Q: What does r2SCAN meta-GGA give for MgNb3O8 (space group Cm, No. 8)?
A: The electron effective mass is 2.70 mₑ.